Within rev-vdW-DF2, the reaction RuF5* → RuF4* + F* on Al-terminated RuAl(100) precovered with 5.6 CH3 per nm² (1.07 nm² cell) (remark: the layer rearranges into a higher form than its reference, and a lower one may exist) is found to have a Ru-F bond length in the transition state (breaking bond) of 2.67 Å, an imaginary frequency of the transition state (magnitude, rigid slab) of 196 cm-1, a net Bader charge on the adsorbate in the activated complex of -3.13 e and a ZPE(TS) − ZPE(reactant state) of -0.04 eV. RuF5(ads) → RuF4(ads) + F(ads) on Ru(0001) at a CO precoverage of 7.9 nm⁻² (slab area 1.02 × 10⁻¹⁴ cm² per cell) was studied in rev-vdW-DF2, where its Ru-F bond length in the transition state (breaking bond) equals 2.58 Å, its imaginary frequency of the transition state (magnitude, rigid slab) equals 76 cm-1, its net Bader charge on the adsorbate in the activated complex equals -1.50 e and its ZPE(TS) − ZPE(reactant state) equals -0.04 eV.